Simulation summary

Q: What does RPBE give for B diffusion along the Σ11 (113)[1-10] symmetric tilt grain boundary in fcc Ir (remark: the same calculation in r2SCAN missed its lab check)?
A: The E$_{seg}$ relative to the most stable bulk Ir site (negative = bound) is -1.04 eV.

Task: estimate the RPBE result for Ti diffusion along the coincidence interface of Ir(111) with Ti-terminated TiN(111) (commensurate 16:13 interface supercell, rotated 13.9°, TiN strained 0.8%/0.8%) (remark: the same calculation in r2SCAN missed its lab check; an idealized interface; metastable, as the host can rebuild around the defect).
Answer: E$_{seg}$ relative to the most stable bulk Ir site (negative = bound) 0.15 eV